- hexagonal La2O3 [P6/mmm, No. 191], (0001) biaxial strain, ε = +2%: WC calculated VBM–CBM gap 1.5 eV [measured: unstrained La2O3 (P-3m1): band gap = 6.0 eV]
- monoclinic Tl2Y2S3O [Pm, No. 6]: HSE06@PBE calculated VBM–CBM gap 1.9 eV
- cubic InP [F-43m, No. 216], (001) biaxial strain, ε = +1.2%: GW (G0W0@LDA) calculated VBM–CBM gap 1.1 eV [measured: unstrained InP (zincblende, F-43m): band gap = 1.34 eV (300 K, direct)]
- CuAlOSe [R3m]: DFT-LDA calculated VBM–CBM gap 0.0 eV
- MnI2, 2D sheet: WC (remark: not the ground state) calculated VBM–CBM gap 0.9 eV
- Ba2ScVN4 [P4mm], -2.4% biaxial strain in the (100) plane: DFT (PBE) calculated VBM–CBM gap 0.0 eV
- rhombohedral LaYGa2O6 [R32, No. 155], cell parameters taken from LaYAl2O6: DFT (PBEsol) calculated VBM–CBM gap 4.3 eV
- Ta2NbP3 [P3m1]: LAK calculated VBM–CBM gap 0.0 eV